Simulation summary

* Nb (niobium metal) (Im-3m, no. 229), Cr_Nb at the 1/2⟨111⟩ edge dislocation, Burgers vector 1/2⟨111⟩, line along ⟨112⟩, glide plane (110), one defect per 8.0 Å of line: DFT-PBEsol (remark: the same calculation in r2SCAN missed its lab check in other metals) dislocation binding energy E_b (E_b > 0 means attraction) 0.59 eV
* Pt (platinum) (Fm-3m, no. 225), substitutional Au (Pt site) at the 1/2⟨110⟩ dislocation of 60° character, Burgers vector 1/2⟨110⟩, line along ⟨110⟩, glide plane (111), one defect per 8.3 Å of line: DFT-PBEsol (remark: the same calculation in r2SCAN missed its lab check in other metals) dislocation binding energy E_b (E_b > 0 means attraction) 0.25 eV
* GaAs (gallium(III) arsenide) (F-43m, no. 216), Ti_Ga at the As core of the 30° Shockley partial dislocation, Burgers vector 1/6⟨112⟩, line along ⟨110⟩, glide plane (111), core structure: glide set, with its core atoms paired along the line, one defect per 16.0 Å of line: HSE06 on r²SCAN geometries (remark: the same calculation in r2SCAN missed its lab check in Si) segregation energy to the dislocation for charge state 0, sign chosen so that positive means attraction 0.43 eV
* GaN (gallium(III) nitride) (P6_3mc, no. 186), Ga-site Li at a c-type TSD, Burgers vector [0001], line along [0001], lowest core structure found, one defect per 10.4 Å of line: dielectric-dependent r²SCAN hybrid on r²SCAN geometries (remark: the same calculation in r2SCAN missed its lab check in Si) dislocation binding energy with the Fermi level at the middle of the band gap, positive if attractive, defect charge -2 in the bulk and +1 at the dislocation core 3.63 eV
* Al (aluminum) (Fm-3m, no. 225), substitutional Au (Al site) at the 1/2⟨110⟩ dislocation of 60° character, Burgers vector 1/2⟨110⟩, line along ⟨110⟩, glide plane (111), one defect per 8.5 Å of line: r²SCAN on PBEsol geometries (remark: this method missed its lab check) dislocation binding energy E_b (E_b > 0 means attraction) 0.14 eV
* GaSb (gallium antimonide) (F-43m, no. 216), O_i at the 30° Sb-core Shockley partial, Burgers vector 1/6⟨112⟩, line along ⟨110⟩, glide plane (111), core structure: glide set, with its core atoms paired along the line, one defect per 17.3 Å of line: HSE06 on r²SCAN geometries (remark: the same calculation in r2SCAN missed its lab check in Si; an electronic state is unsure) segregation energy to the dislocation with E_F at VBM + 0.1 eV, sign chosen so that positive means attraction 0.61 eV, segregation energy to the dislocation with E_F at VBM + 0.65 eV, sign chosen so that positive means attraction 0.81 eV
* SiC (silicon carbide) (P6_3mc, no. 186), Nb_Si at the C core of the vacancy-type Frank partial, 4H polytype, Burgers vector 1/4[0001], line along ⟨11-20⟩, fault plane (0001), lowest core structure found, one defect per 12.3 Å of line: dielectric-dependent r²SCAN hybrid on r²SCAN geometries (remark: the same calculation in r2SCAN missed its lab check in Si) dislocation binding energy with the Fermi level at the middle of the band gap, positive if attractive, defect charge +1 in the bulk and 0 at the dislocation core 2.20 eV
* Ge (Fd-3m), Te on Ge's site at the Lomer edge dislocation, Burgers vector 1/2⟨110⟩, line along ⟨110⟩, glide plane (001), core structure: 5/7 ring, one defect per 16.1 Å of line: DFT-r2SCAN (remark: this method missed its lab check in Si; the crystal between the cell's cores is strongly sheared) segregation energy to the dislocation for charge state +1, sign chosen so that positive means attraction 1.11 eV
* C (carbon) (Fd-3m, no. 227), C vacancy at the core of a Lomer edge dislocation, Burgers vector 1/2⟨110⟩, line along ⟨110⟩, glide plane (001), core structure: 5/7 ring, one defect per 10.1 Å of line: HSE06 on r²SCAN geometries (remark: the same calculation in r2SCAN missed its lab check in Si; the crystal between the cell's cores is strongly sheared) segregation energy to the dislocation with E_F at VBM + 0.03 eV, sign chosen so that positive means attraction 2.21 eV, segregation energy to the dislocation with E_F at VBM + 4.49 eV, sign chosen so that positive means attraction 3.42 eV
* AlAs (aluminum arsenide) (F-43m, no. 216), Mg_Al at the As core of the 30° Shockley partial dislocation, Burgers vector 1/6⟨112⟩, line along ⟨110⟩, glide plane (111), core structure: glide set, with its core atoms paired along the line, one defect per 16.1 Å of line: DFT-r2SCAN (remark: this method missed its lab check in Si; includes the potential of a charged line, which depends on the cell) segregation energy to the dislocation with E_F at VBM + 0.69 eV, sign chosen so that positive means attraction 0.56 eV, segregation energy to the dislocation with E_F at VBM + 1.05 eV, sign chosen so that positive means attraction 0.56 eV
* Si (silicon) (Fd-3m, no. 227), Se dopant on the Si lattice site at the positive (interstitial) Frank partial, Burgers vector 1/3⟨111⟩, line along ⟨110⟩, fault plane (111), core structure: 5/7 ring, with every atom fourfold, one defect per 15.4 Å of line: DFT-r2SCAN (remark: this method missed its lab check) dislocation binding energy with the Fermi level at the middle of the band gap, positive if attractive, defect charge +1 in the bulk and 0 at the dislocation core 1.32 eV, segregation energy to the dislocation for charge state +2, sign chosen so that positive means attraction 0.82 eV, segregation energy to the dislocation for charge state +1, sign chosen so that positive means attraction 1.04 eV, segregation energy to the dislocation for charge state 0, sign chosen so that positive means attraction 1.52 eV
* GaP (F-43m), O on P's site at the P core of the Lomer edge dislocation, Burgers vector 1/2⟨110⟩, line along ⟨110⟩, glide plane (001), core structure: 5/7 ring, one defect per 15.4 Å of line: dielectric-dependent r²SCAN hybrid on r²SCAN geometries (remark: the same calculation in r2SCAN missed its lab check in Si; includes the potential of a charged line, which depends on the cell; the crystal between the cell's cores is strongly sheared) dislocation binding energy with the Fermi level at the middle of the band gap, positive if attractive, defect charge +1 in the bulk and -1 at the dislocation core 1.77 eV
* AlN (aluminum nitride) (P6_3mc, no. 186), substitutional As on the N site at a mixed-type threading dislocation with b = a + c, Burgers vector 1/3⟨11-23⟩, line along [0001], glide plane (1-100), lowest core structure found, one defect per 10.0 Å of line: HSE06 on r²SCAN geometries (remark: the same calculation in r2SCAN missed its lab check in Si; the core shifts or is rebuilt, so it depends on the defects' spacing; may not be converged with the cell's size) segregation energy to the dislocation for charge state 0, sign chosen so that positive means attraction 3.56 eV, segregation energy to the dislocation for charge state +2, sign chosen so that positive means attraction 7.04 eV, segregation energy to the dislocation for charge state +1, sign chosen so that positive means attraction 4.95 eV
* ZnO (P63mc), As on O's site at the perfect basal screw dislocation, Burgers vector 1/3⟨11-20⟩, line along ⟨11-20⟩, core structure: shuffle set, in the middle of a six-membered ring, one defect per 12.9 Å of line: HSE06 on r²SCAN geometries (remark: the same calculation in r2SCAN missed its lab check in Si; the core shifts or is rebuilt, so it depends on the defects' spacing) dislocation binding energy with the Fermi level at the middle of the band gap, positive if attractive, defect charge +1 in the bulk and +3 at the dislocation core 2.99 eV, segregation energy to the dislocation for charge state +3, sign chosen so that positive means attraction 3.05 eV, segregation energy to the dislocation for charge state +1, sign chosen so that positive means attraction 2.34 eV, segregation energy to the dislocation for charge state 0, sign chosen so that positive means attraction 1.34 eV, segregation energy to the dislocation for charge state -1, sign chosen so that positive means attraction 1.18 eV
* BAs (F-43m), Fe on B's site at the As core of the 90° Shockley partial, Burgers vector 1/6⟨112⟩, line along ⟨110⟩, glide plane (111), core structure: glide set, with the double-period reconstruction, one defect per 13.5 Å of line: DFT-r2SCAN (remark: this method missed its lab check in Si; the core shifts or is rebuilt, so it depends on the defects' spacing; includes the potential of a charged line, which depends on the cell; an electronic state is unsure) segregation energy to the dislocation for charge state -2, sign chosen so that positive means attraction 3.90 eV
* AlSb (aluminum antimonide) (F-43m, no. 216), S_Sb at the Al core of the 30° Shockley partial dislocation, Burgers vector 1/6⟨112⟩, line along ⟨110⟩, glide plane (111), core structure: glide set, with its core atoms paired along the line, one defect per 17.5 Å of line: HSE06 on r²SCAN geometries (remark: the same calculation in r2SCAN missed its lab check in Si; includes the potential of a charged line, which depends on the cell) segregation energy to the dislocation for charge state +1, sign chosen so that positive means attraction 0.61 eV